Formula; Symmetry; Theory; Result
Ti6IrGa5; Immm, No. 71; r2SCAN meta-GGA; "orbital-resolved DOS at E_F for Ti 3d (eV⁻¹ per Ti atom) 1.04; orbital-resolved DOS at E_F for Ir 5d (eV⁻¹ per Ir atom) 0.40; orbital-resolved DOS at E_F for Ga 4s (eV⁻¹ per Ga atom) 0.016; orbital-resolved DOS at E_F for Ga 4p (eV⁻¹ per Ga atom) 0.14"
La2Co2Cu; Immm; r2SCAN meta-GGA; "orbital-resolved DOS at E_F for La 5d (eV⁻¹ per La atom) 0.60; orbital-resolved DOS at E_F for La 4f (eV⁻¹ per La atom) 0.078; orbital-resolved DOS at E_F for Co 3d (eV⁻¹ per Co atom) 0.44; orbital-resolved DOS at E_F for Cu 3d (eV⁻¹ per Cu atom) 0.060"
Nb5Mo4Zn; P4/mmm, No. 123; r2SCAN meta-GGA; "orbital-resolved DOS at E_F for Nb 4d (eV⁻¹ per Nb atom) 0.41; orbital-resolved DOS at E_F for Mo 4d (eV⁻¹ per Mo atom) 0.54; orbital-resolved DOS at E_F for Zn 3d (eV⁻¹ per Zn atom) 0.016"
Y3Ru4Ga4; Immm; r2SCAN meta-GGA; "orbital-resolved DOS at E_F for Y 4d (eV⁻¹ per Y atom) 0.51; orbital-resolved DOS at E_F for Ru 4d (eV⁻¹ per Ru atom) 0.71; orbital-resolved DOS at E_F for Ga 4s (eV⁻¹ per Ga atom) 0.041; orbital-resolved DOS at E_F for Ga 4p (eV⁻¹ per Ga atom) 0.34"
Sc2Rh5InSi2; P4/mbm, No. 127; r2SCAN meta-GGA; "orbital-resolved DOS at E_F for Sc 3d (eV⁻¹ per Sc atom) 0.43; orbital-resolved DOS at E_F for Rh 4d (eV⁻¹ per Rh atom) 0.25; orbital-resolved DOS at E_F for In 5s (eV⁻¹ per In atom) 0.040; orbital-resolved DOS at E_F for In 5p (eV⁻¹ per In atom) 0.14; orbital-resolved DOS at E_F for Si 3p (eV⁻¹ per Si atom) 0.13"
HfAu3; I4/mmm, No. 139; r2SCAN meta-GGA; "orbital-resolved DOS at E_F for Hf 5d (eV⁻¹ per Hf atom) 0.98; orbital-resolved DOS at E_F for Au 5d (eV⁻¹ per Au atom) 0.086"
ordered Ba0.5Sr0.5Pt2Sn; P-6m2, No. 187; r2SCAN meta-GGA; "orbital-resolved DOS at E_F for Ba 5d (eV⁻¹ per Ba atom) 0.31; orbital-resolved DOS at E_F for Sr 4d (eV⁻¹ per Sr atom) 0.24; orbital-resolved DOS at E_F for Pt 5d (eV⁻¹ per Pt atom) 0.26; orbital-resolved DOS at E_F for Sn 5s (eV⁻¹ per Sn atom) 0.041; orbital-resolved DOS at E_F for Sn 5p (eV⁻¹ per Sn atom) 0.58"
LaAgAu; Immm; r2SCAN meta-GGA; "orbital-resolved DOS at E_F for La 5d (eV⁻¹ per La atom) 1.29; orbital-resolved DOS at E_F for La 4f (eV⁻¹ per La atom) 0.16; orbital-resolved DOS at E_F for Ag 4d (eV⁻¹ per Ag atom) 0.037; orbital-resolved DOS at E_F for Au 5d (eV⁻¹ per Au atom) 0.060"
LaRh2GeBi; P4/nmm, No. 129; r2SCAN meta-GGA; "orbital-resolved DOS at E_F for La 5d (eV⁻¹ per La atom) 0.63; orbital-resolved DOS at E_F for La 4f (eV⁻¹ per La atom) 0.067; orbital-resolved DOS at E_F for Rh 4d (eV⁻¹ per Rh atom) 0.57; orbital-resolved DOS at E_F for Ge 4s (eV⁻¹ per Ge atom) 0.018; orbital-resolved DOS at E_F for Ge 4p (eV⁻¹ per Ge atom) 0.31; orbital-resolved DOS at E_F for Bi 6s (eV⁻¹ per Bi atom) 0.012"
KCu2SnF8; P-1; r2SCAN+U; "orbital-resolved DOS at E_F for Cu 3d (eV⁻¹ per Cu atom) 1.83; orbital-resolved DOS at E_F for Sn 5s (eV⁻¹ per Sn atom) 0.038; orbital-resolved DOS at E_F for Sn 5p (eV⁻¹ per Sn atom) 0.012; orbital-resolved DOS at E_F for F 2p (eV⁻¹ per F atom) 0.082"
Y5ScS6; C2/m, No. 12; r2SCAN meta-GGA; "orbital-resolved DOS at E_F for Y 4d (eV⁻¹ per Y atom) 0.70; orbital-resolved DOS at E_F for Sc 3d (eV⁻¹ per Sc atom) 1.09; orbital-resolved DOS at E_F for S 3p (eV⁻¹ per S atom) 0.076"
MoMnP; P-62m, No. 189; r2SCAN meta-GGA; "orbital-resolved DOS at E_F for Mo 4d (eV⁻¹ per Mo atom) 0.66; orbital-resolved DOS at E_F for Mn 3d (eV⁻¹ per Mn atom) 0.54; orbital-resolved DOS at E_F for P 3p (eV⁻¹ per P atom) 0.058"